Computed values

- Na$_2$BeGeSe$_4$ [No. 82]: r2SCAN hole effective mass in the ab plane 1.0 mₑ, hole effective mass along the c axis 0.39 mₑ